First-principles data

Q: What does HSE give for trigonal ordered Zr$_{1.5}$Ti$_{0.5}$BiSb in P3m1, no. 156?
A: The volume is 24 Å³/atom.